DFT results

| Compound | Space group | System | Functional | Remark | Phonon thermal conductivity at 300 K with defect-induced force-constant changes but no mass difference [W/m·K] |
|---|---|---|---|---|---|
| 3C-SiC | F-43m | Ir on C's site, charge +1, no free-carrier scattering, 1e20 defects/cm³ | r²SCAN + T-matrix and Boltzmann transport | this method missed its lab check on dopants that give free carriers; the defect's scattering is probably a little low | 305 |